First-principles data

Q: What does TM give for cubic BaCaNiSbO6 [F-43m] (remark: doubtful: the cell and its end members may not have kept one structure)?
A: The mixing energy relative to Ba2NiSbO6 and Ca2NiSbO6 in the Fm-3m structure is 19.14 meV atom⁻¹.